DFT-HSE06 gives the Si3≡Si• center with its central Si replaced by B near the interface between HfO2 and Si(001) (interface 2 (lower Si(001) face in contact with HfO2), 0.7 Å into the Si) (remark: one site in one model; this method missed its lab check) an isotropic hyperfine coupling constant A_iso of the 11B nucleus with the most spin density, charge state -1 of 51.3 MHz.